Simulation summary

Crystal	Symmetry	Case	Method	Remark	Energy of formation [eV]
Pd14ScZn	P4/mmm	neutral vacant Pd site (site 4 of 5), 32-atom supercell, elemental reference states	SevenNet-0 (machine-learned potential)	-	1.0
AlGaN2	P4/nmm	neutral interstitial H, 32-atom supercell, elemental reference states	SCAN+rVV10	-	3.4
B2Co8NiSi4	I-42m	neutral vacant Co site, 30-atom supercell, elemental reference states	MS0	doubtful: it includes the strain energy of another functional's geometry	1.3
IrCuB	Fdd2	neutral Cu vacancy, 24-atom cell, from the pure elements	DFT-r2SCAN	doubtful: it includes the strain energy of another functional's geometry	0.7
Cu4Ge2Ti3	P31m	neutral Cu antisite on the Ti site, 27-atom supercell, elemental reference states	BEEF-vdW	doubtful: it includes the strain energy of another functional's geometry	1.6
GeIr2LaSi	I4mm	neutral Ir antisite on the Si site, 25-atom supercell, elemental reference states	r2SCAN+SOC	doubtful: it includes the strain energy of another functional's geometry	1.8
As2CoU	P4/nmm	neutral interstitial N, 32-atom supercell, elemental reference states	DFT-PBEsol	doubtful	0.5
HfMg2O4	I41/amd	neutral vacant O site, 28-atom supercell, elemental reference states	MS-B86bl	-	6.4